crystal & theory & result \\
\hline
amorphous Ti$_{0.33}$Si$_{0.67}$ contact on Si (sample 1) with Sn at void site 1 of the film, next to 2 Ti and 8 Si atoms & r²SCAN (our DFT code, on VASP's structure, spin orbit: False) & segregation energy E$_{seg}$ from the bulk 1.25 eV; ΔΦ$_{Bn}$ -0.093 eV \\
single bismuth atom diffusing along the Si⁰–Si⁺¹–O route at the model B interface of (001) silicon with SiO$_2$ (entry 66, with a 2.44 Å Si–Si bond and a 167° Si–O–Si angle) & HSE06 (CP2K, on relaxed structures, cutoff ry: 1200, force limit: 0.015) & defect formation energy E$_{form}$, taking the atom in crystalline silicon as the reference 1.96 eV \\
O$_{ads}$ on Ir/Ru(0001) capped with one monolayer of Pt (strain = +3.5%) & r²SCAN (VASP, free layers: 2, k points: 12, layers: 6) & O adatom adsorption energy (1/4 ML) -0.97 eV; differential E$_{ad}$ of O (θ from 1/4 to 1/2 ML) -0.58 eV \\
oxygen on a +1% strained copper (111) surface with a layer of rhodium just beneath the top atomic layer & RPA (VASP, free layers: 2, k points: 12, layers: 4) & O adatom adsorption energy (1/4 ML) -1.95 eV; differential E$_{ad}$ of O (θ from 1/4 to 1/2 ML) -0.28 eV \\
a-Ni$_{0.50}$Si$_{0.50}$/Si interface model 4 with Al_Si in plane 3 (site 3, 4 Si in the first shell) & r2SCAN & excess volume introduced by the dopant 1.90 Å^3; residual energy after dopant removal 0.00010 eV; size of the volume change retained after the dopant is taken out 0.031 Å^3 \\
As_Si at the a-Ti$_{0.50}$Si$_{0.50}$/Si interface (wide sample 5, layer 1, site 7, nearest neighbors: 1 Ti, 3 Si) & r2SCAN & excess volume introduced by the dopant 3.08 Å^3; residual energy after dopant removal 0.0023 eV; size of the volume change retained after the dopant is taken out 0.078 Å^3 \\
sample 7 of silicon contacted by amorphous Ti$_{0.50}$Si$_{0.50}$ with the Si atom at site 3 of plane 1 (adjacent to 4 Ti and 2 Si) replaced by B & r²SCAN (our DFT code, on VASP's structure, k points: 4) & segregation energy E$_{seg}$ from the bulk -0.24 eV; ΔΦ$_{Bn}$ 0.09 eV \\
Se hopping along Si⁰-Si²⁺-O at a Si(001)/SiO2 interface, model B (entry 21: Si-Si 2.35 Å, Si-O-Si 142°) at -1.5% strain & HSE06 (VASP, on a learned potential's structure, mesh: 2) & energy difference for the hop (final minus initial) 2.73 eV \\
Ru (10$\bar{1}$1) GB with C segregated to interstitial site 1 and O to interstitial site 3 & r²SCAN (VASP, on a learned potential's structure, cutoff ev: 450, mesh ang: 32, semicore: True) & grain boundary segregation energy per defect -0.85 eV; boundary energy γ -1.46 J/m2 \\
Ga hopping along Si²⁺-O-Si⁴⁺ at a thick Si(001)/SiO2 interface, model E (across 5: Si-O-Si 135°) & HSE06 (CP2K, on relaxed structures, arrangements: 3, spin orbit: False) & defect formation energy E$_{form}$, taking the atom in crystalline silicon as the reference 1.44 eV \\
a-Ti$_{0.50}$Si$_{0.50}$/Si contact sample #14 with Si-site P in the film (site #11, neighbors 8 × Ti, 1 × Si) & a tunnelling model on HSE06+SOC & common logarithm of the specific contact resistance ρ$_c$ in Ω·cm² -9.13 \\
Ir Σ27(115) GB with P segregated to interstitial position 1 & LDA (Quantum ESPRESSO, on a learned potential's structure) & grain boundary segregation energy per defect -2.78 eV; boundary energy γ 0.69 J/m2 \\
oxygen on Re(0001) at -2% strain & r²SCAN (VASP, free layers: 2, k points: 12, layers: 4) & O adatom adsorption energy (1/4 ML) -3.56 eV; differential E$_{ad}$ of O (θ from 1/4 to 1/2 ML) -3.44 eV \\
oxygen on a monolayer of Ru on Rh(111) & the mean of r²SCAN and BEEF-vdW & O adatom adsorption energy (1/4 ML) -2.85 eV; differential E$_{ad}$ of O (θ from 1/4 to 1/2 ML) -2.35 eV; ΔE$_{ads}$(O, 1/2 → 1 ML) -1.73 eV; work function change at 1/4 ML 0.20 eV; out-of-plane O vibration frequency at 1/4 monolayer 487 cm-1; energy to exchange the top two layers with adsorbed oxygen 0.11 eV/atom \\
oxygen on Pt_ML/Ir(111) exposed to 1000 L O$_2$ at 250 K & the mean of r²SCAN and BEEF-vdW & E$_{ad}$ of the most recently adsorbed O atoms -0.64 eV; adsorption energy averaged over all adsorbed O atoms -0.57 eV \\
O2 on Cu(111), bare & the mean of r²SCAN and BEEF-vdW & activation barrier for dissociation of O$_2$ 0.00 eV; adsorption energy of dissociatively adsorbed O$_2$ -2.83 eV; work function of the surface without the incoming O$_2$ 4.88 eV \\